compound  symmetry  method  formation energy from the elements [eV per atom]
Ag4Au3 intermetallic  #71  revTPSS  -0.1